Calculated properties

| compound | space group | case | expt. | method | remark | ω_max(Γ) [1/cm] |
|---|---|---|---|---|---|---|
| NaIn2BiI6 | R3 | - | - | DFT (r2SCAN) | without LO-TO splitting | 128 |
| Zr2TiNiSi4 | Pm, monoclinic | - | - | PET-OMat-S (machine-learned potential) | without LO-TO splitting | 401 |
| lead metaniobate (PbNb2O6) | C2/m, monoclinic | - | - | DFT (r2SCAN) | without LO-TO splitting | 834 |
| tetragonal PTO | - | (110) in-plane biaxial strain of +2% | unstrained PbTiO3 (tetragonal, P4mm): highest zone-centre phonon 794 cm⁻¹ (single crystal, A1(LO3) mode, Raman) | DFT (PBEsol) | without LO-TO splitting | 702 |
| RbZn2BO3Cl2 | R32, rhombohedral | pressurized to 1.5 GPa | - | DFT (r2SCAN) | without LO-TO splitting | 1276 |
| NbVPd8 | Cmmm, orthorhombic | - | - | DFT (PBEsol) | without LO-TO splitting | 254 |
| Fr2RhF5 | P4/mmm, tetragonal | (001) in-plane biaxial strain of -2% | - | DFT (PBEsol) | without LO-TO splitting | 506 |
| platinum digermanide (PtGe2) | Pnnm, orthorhombic | - | - | hybrid DFT (HSE06) | without LO-TO splitting | 261 |
| Tl2MoO2S2 | C2/c, monoclinic | fixed K2MoO2S2 cell | - | DFT (r2SCAN) | without LO-TO splitting | 854 |
| SrRhGeSi2 | I4mm, tetragonal | - | - | hybrid DFT (HSE06) | without LO-TO splitting | 343 |
| HfZrMoTe6 | P3m1, trigonal | - | - | rVV10 | without LO-TO splitting | 220 |
| La2NiSb | Amm2 | on the lattice of Sc2NiSb | - | hybrid DFT (HSE06) | without LO-TO splitting | 298 |